DFT results

With r2SCAN+rVV10, we obtain for In2S [R-3m] a bulk modulus B of 42 GPa.